Task: estimate the r²SCAN, from the optical spectrum result for orthorhombic Cu1 Pr2 Sn4 in Pnma, No. 62.
Answer: free-carrier plasma frequency ω_p 3.33 eV

Task: estimate the PBEsol result for cubic Au2 Mg1 Sc1 in Fm-3m, No. 225.
Answer: resistivity ρ at 300 K 13 μΩ-cm

Q: What does r2SCAN give for Ni2CrMoO8 in Amm2?
A: The formation energy per atom is -1.7 eV atom⁻¹.

Q: What does r²SCAN+U give for orthorhombic Ba2 Ni1 O3 in Immm, No. 71?
A: The elastic shear modulus is 39 GPa and the Young's modulus is 101 GPa.

Task: estimate the r²SCAN+rVV10 result for Bi2SeS2 in Pnma.
Answer: density 7.00 g/cm³, E_hull (compound itself excluded from the hull) 13 meV per atom and cohesive energy of the solid 3.23 eV atom⁻¹

Q: What does r2SCAN give for tetragonal Ag2 Ge1 S4 Zn1 in P-42m, No. 111?
A: The formation energy per atom is -0.5 eV atom⁻¹.
Experiment gives Ag2 Ge1 S4 Zn1 (phase not stated) a formation enthalpy of -448.9 kJ/mol (298.15 K, from equilibrium with GeS, Ge and ZnS, extrapolated from about 500 K, EMF of galvanic cells).

Task: estimate the r2SCAN result for tetragonal Ce1 Hf7 O16 in P-42m, No. 111.
Answer: formation energy per atom -3.7 eV atom⁻¹

Q: What does r²SCAN+U give for delafossite CuScO2 in R-3m, No. 166?
A: The maximum zone-center phonon frequency without the nonanalytic correction is 693 cm⁻¹, the fraction of the total IR intensity in the strongest line is 71 %, the integrated intensity of the strongest infrared band is 2117 km/mol per formula unit, the volume-normalized sum of all IR mode intensities is 58.79 km/mol per Å³ and the frequency of the most intense IR-active mode is 352 cm⁻¹.

Task: estimate the r2SCAN result for cubic Ac2 O7 Sn2 in Fd-3m, No. 227 (temperature: 300, grain: 20).
Answer: lattice contribution to the c-axis thermal conductivity at 300 K from Boltzmann transport theory at the r2SCAN level 6.82 W m-1 K-1

Task: estimate the r²SCAN+U result for orthorhombic Mn1 O6 Pd1 Pt2 in Cccm, No. 66.
Answer: elastic shear modulus 68 GPa and Young's modulus 183 GPa

Q: What does HSE06 give for triclinic O16 Pd1 Po7 in P1, No. 1?
A: The calculated band gap is 1.9 eV.

Task: estimate the r2SCAN result for PaC2 in I4/mmm.
Answer: fraction of the positive contribution to thermal expansion canceled by modes with negative Grüneisen parameters at 300 K (r2SCAN) 0.00 %, r2SCAN full-QHA average linear CTE at 300 K 7.8 ppm/°C and isochoric thermal pressure coefficient γ_V over the range 300 to 1000 K from r²SCAN 4.57 MPa/K